Computed values

clean TiN(100) vs. a-SiO₂ with 4.1 OH/nm², initial uptake of tricarbonyl(1,3-cyclohexadiene)ruthenium after the inhibitor butylphosphonic acid (100 Pa; a layer with a one-molecule gap in each cell wherever it stays), precursor at 10 Pa / transition-state theory on optB88-vdW//r²SCAN+rVV10 (no better than guessing on published processes) (remark: r2SCAN+rVV10 missed its lab check on sticking probabilities; first steps on ideal surfaces, not a film's selectivity; one patch of a glass that a learned potential made; the slab has a lower form; this approach missed its lab check on selectivity; uptake on TiN(100) may be too low) / base-10 logarithm of the TiN(100)-to-SiO₂ uptake rate ratio at 150 °C -32.0 / base-10 logarithm of the TiN(100)-to-SiO₂ uptake rate ratio at 250 °C -26.3 / base-10 logarithm of the TiN(100)-to-SiO₂ uptake rate ratio at 350 °C -22.4